Calculated properties

gaseous hydridodimethylaluminium (AlHMe2), C atom (bonded to 3 H and Al; one of 2 alike), isolated molecule; r2SCAN+rVV10; d_min(C–H) 1.09 angstrom; length of the longest carbon–hydrogen bond 1.10 angstrom; d(C–Al) 1.95 angstrom